Computed values

Formula & Symmetry & Case & Method & Remark & Result \\
\hline
reaction Si(CF$_{3}$)F(g) + e⁻ → Si(CF$_{3}$)(g) + F⁻(g) & - & - & r2SCAN-D4//ωB97X-D3(BJ) & not checked against measurements & thermochemical onset at 0 K 2.86 eV \\
gaseous IMe & - & name: 1,3-dimethylimidazol-2-ylidene & binary-encounter-Bethe (BEB) theory on Hartree-Fock orbitals with an ωB97M-V threshold & - & maximum total electron-impact ionization cross section 15.1 Å² \\
gaseous VOF & - & name: fluorooxovanadium & binary-encounter-Bethe (BEB) theory on Hartree-Fock orbitals with an ωB97M-V threshold & not checked against measurements; Hartree-Fock's electronic state may differ from DFT's & rate coefficient for ionization by electron impact (Maxwell–Boltzmann distribution, k_BT_e = 2 eV) 1.3e-16 m³/s; rate coefficient for ionization by electron impact (Maxwell–Boltzmann distribution, k_BT_e = 3 eV) 1e-15 m³/s; rate coefficient for ionization by electron impact (Maxwell–Boltzmann distribution, k_BT_e = 5 eV) 6.6e-15 m³/s; rate coefficient for ionization by electron impact (Maxwell–Boltzmann distribution, k_BT_e = 10 eV) 3.6e-14 m³/s \\
wurtzite GaN co-doped with Ca (8.33% of cation sites) and Ti (8.33% of cation sites) & - & fully relaxed, single Ga$_{40}$Ca$_{4}$Ti$_{4}$N$_{48}$ SQS & r2SCAN & not checked against measurements & k$_{t}$^2 3.3 % \\
pristine TiN(100) & - & reaction [C6H6N]* + MoOCl4 → Cl* + [C6H6N]MoOCl3 at a full inhibitor layer of aniline (bound by aniline → C6H6N* + ½ H2; 4.5 per nm²), 1.78 nm² periodic slab, gas held at 10 Pa & transition-state theory on r2SCAN+rVV10 & not checked against measurements; other bonds change too; with estimated vibrations & E$_{a}$ for desorption of the gaseous product (Arrhenius, 400 °C) 1.33 eV; lg(A/s⁻¹), desorption of the gaseous product, T = 400 °C 20.0; log10 of the desorption rate constant of the gaseous product in s⁻¹ at 400 °C 10.0 \\
P42/nmc tetragonal HfO$_{2}$ containing 6.25% titanium on the metal sites & - & +3% biaxial strain relative to the polar phase's (111) plane, lowest-energy orientation for this phase, one Hf$_{30}$Ti$_{2}$O$_{64}$ SQS cell & r2SCAN+rVV10 & the tetragonal cell is distorted, and is tetragonal only on average & ECN of Ti 4.9; average bond distance of Ti to its bonded neighbors 1.926 Å; ECN of Hf 6.4; average bond distance of Hf to its bonded neighbors 2.125 Å; ECN of O 3.1; average bond distance of O to its bonded neighbors 2.110 Å \\
unsupported (101) slab of rutile GeO$_{2}$ (space group P42/mnm) containing 6 cation layers & - & (2×1) surface cell of 46 Å², 1 H$_{2}$O adsorbed per side & one-shot HSE06 on r2SCAN+rVV10 orbitals and geometries & the same calculation in r2SCAN+rVV10 missed its lab check & specific surface energy (mean of both faces, relative to the crystal and free H2O at 0 K) 1.2 J m⁻²; mean H$_{2}$O uptake energy per molecule, relative to the adsorbate-free film (negative if downhill) -1.279 eV \\
near-interfacial nitrogen vacancy in the Al$_{2}$O$_{3}$/GaN(0001) system & - & 1.5-Å depth in GaN relative to interface 1, (0001) (Ga-polar) GaN face adjoining Al$_{2}$O$_{3}$, bonded to 4 Ga atoms & TASK & one site in one model; the defect moves or rebonds away from this site; includes a wider rearrangement of the stack; not converged with the cell's size; the same calculation in HSE06 missed its lab check & effective U for charge state +2 -0.82 eV \\
SiF$_{3}$-SiH$_{3}$ + CH3CO3H reaction (aqueous Si-Si oxidation, cluster model of Si) & - & stepwise oxidative pathway, 1 M etchant, 3 added explicit waters & PBE0-D3(BJ)/SMD//B3LYP-D4 & this method missed its lab check; the change with temperature is unreliable & log10 of the Eyring rate constant per bond (s⁻¹) at 80 °C and 1 M etchant 5.6 \\
amorphous Al3O3N & - & reaction Al-O + H2O → Al-OH + H-O of one molecule with one Al-O bond, at one 1.72 Å bond picked as typical, with the attacked Al bonded to 3 O and 1 N, and the leaving O to 3 Al at angles of 109° and 144° to the bond & r2SCAN+rVV10 & barely checked against measurements; a learned potential made the glass; other bonds change too; probably about 0.2 eV too low, to judge by coupled cluster on molecules; the search is unsure in glasses with a metal; includes the molecule's move from another atom, where it may react more easily; the attacked bond doesn't fully break & barrier to reaction from the molecule's energetically most favourable state beside the bond 0.28 eV \\
gas-phase DI process e⁻ + Mo(C$_{4}$H$_{6}$)(CO)$_{3}$ → 2e⁻ + Mo(C$_{4}$H$_{6}$)(CO)$_{2}$⁺ + CO & - & ligand: butadiene & r2SCAN-D4//ωB97X-D3(BJ) & not checked against measurements; a ground state's spin is unsure & thermochemical onset at 0 K 9.34 eV \\
gas-phase ion-pair formation e⁻ + GaMe3(C2H4) → GaMe2(C2H4)⁺ + CH3⁻ + e⁻ & - & - & ωB97M-V//ωB97X-D3(BJ) & not checked against measurements & thermochemical onset at 0 K 8.56 eV \\
dissociation of adsorbed SiH$_{2}$OC(CF$_{3}$)(CHC(CF$_{3}$)(O)) into adsorbed SiHOC(CF$_{3}$)(CHC(CF$_{3}$)(O)) and an adsorbed H atom on the (111) surface of Ir & - & - & harmonic transition-state theory on rev-vdW-DF2 & this method missed its lab check on barriers; no saddle was found on the path & log10 of the reverse rate coefficient in s⁻¹ per surface site at 300 °C, for unit coverages of the reacting species 4.5 \\
platinum dialuminide (PtAl$_{2}$) & Fm$\bar{3}$m, #225 & fluorite structure, (001)[100] shear, other stress components relaxed & r2SCAN & - & minimum phonon frequency over q-points commensurate with a small supercell at a shear strain of 7% (excluding acoustic modes at Γ, imaginary given as negative) 1.23 THz; minimum phonon frequency over q-points commensurate with a small supercell at a shear strain of 8.8% (excluding acoustic modes at Γ, imaginary given as negative) -0.53 THz \\
oxygen interstitial defect in amorphous In-Ga-Zn oxide of metal composition In:Ga:Zn = 2:3:1 & - & where at net charge 0 the defect is a peroxide dumbbell, its two O ends bound to Ga at 1.93/1.96 Å and 2.00/2.07 Å respectively & r2SCAN & a learned potential made the glass; not checked against measurements, and a related check on crystals missed; the RPA puts such levels lower in energy; one site in one model; includes a lasting rearrangement of the glass & E$_{c}$ − ε(0/2-) 0.69 eV \\
1,3-cyclohexadiene adsorbed on Ru(10$\bar{1}$5) & - & 1.35 nm² cell, chd: 1,3-cyclohexadiene & r2SCAN+rVV10//rev-vdW-DF2 & not checked against measurements; at best metastable in rev-vdW-DF2 & coverage-averaged adsorption energy at 2.2/nm², per adsorbate, negative when stable -2.97 eV \\
surface-fluorinated wurtzite ZnO(10$\bar{1}$0), θ(F) = 11.9 nm⁻² & - & reaction Zn(C2H5)* + F* → Zn vacancy + ZnF(C2H5)(g) at a top Zn atom (originally bonded to 4 F and 1 O), 1.34 nm² surface cell & r2SCAN+rVV10 & not checked against measurements; the surface is metastable, as it has a lower form & ΔE$_{des}$ of the etch product 1.87 eV \\
gas-phase dissociative ionization e⁻ + SeH(NEtMe) → Se(NEtMe) + H⁺ + 2 e⁻ & - & - & CCSD(T)//ωB97X-D3(BJ) & not checked against measurements & thermochemical onset at 0 K 16.36 eV \\
Ru(0001) surface covered by disordered RuO$_{2}$ with 3.8 OH/nm² (Ru native-oxide model) & - & reaction O-H* + HfCl4 → O-HfCl3* + HCl at a full inhibitor layer of (dimethylamino)trimethylsilane (bound by SiMe3(NMe2) + H* → SiC3H9* + C2H7N; 2.5 per nm²), 1.57 nm² supercell & optB88-vdW//r2SCAN+rVV10 & not checked against measurements; its electronic state is in doubt; one patch of a glass that a learned potential made; other bonds change too; the inhibitors move aside, over an unknown barrier & ΔE$_{r}$ for non-interacting reactants going to non-interacting products -0.87 eV \\
the gas-phase dissociative ionization e⁻ + Te(OH) → Te + OH⁺ + 2 e⁻ & - & - & ωB97M-V//ωB97X-D3(BJ) & not checked against measurements & thermochemical onset at 0 K 15.58 eV \\
amorphous Al2O3 with 7.2 OH per nm² & - & H2 adsorbed on a full inhibitor layer of (diethylamino)trimethylsilane (bound by SiMe3(NEt2) + H* → SiC3H9* + C4H11N; 2.7 per nm²), 1.11 nm² cell & rev-vdW-DF2//r2SCAN+rVV10 & r2SCAN+rVV10 missed its lab check on layers' densities and losses; one patch of a glass that a learned potential made; the slab has a lower form & non-dissociative adsorption energy (negative if bound) -0.05 eV \\
aluminum nitride (AlN) & - & V$_{Al}$-mediated Si$_{Al}$ diffusion, path: the lowest for long-range travel within one plane, charge -2 & r2SCAN & a rival form or path lies close; not checked against measurements & pressure derivative of the migration barrier, dE_m/dP -4.0 Å3; biaxial strain sensitivity of the activation energy for migration, (001) plane, tension positive 92 meV/%; lowest (signed) strain coefficient of the migration energy among orientations, under uniaxial tension along [100] -17 meV/%; (∂E$_{m}$/∂ε)_max over orientations, uniaxial stress along [100], tension positive 133 meV/% \\
pristine RuAl(110) & - & F atom (bonded to Ta, and to Ru of the surface; one of 2 alike) of intact adsorbed TaF5, surface concentration Γ = 1.00 nm⁻² & r2SCAN+rVV10 & - & F–Ta bond length 1.95 Å; d(F–Ru_surf) 2.26 Å; height above the topmost non-hydrogen atom of the adsorbate-free surface 2.3 Å \\
aqueous half-reaction [SnF2(H2O)4]²⁺ + 2 e⁻ ⇌ [SnF2(H2O)] + 3 H2O & - & - & ωB97M-V/SMD//B3LYP-D4 with no outer waters and a literature proton hydration energy & this method missed its lab check; the method's mean absolute error on like measurements is 0.49 V & standard potential E° vs. SHE 0.91 V \\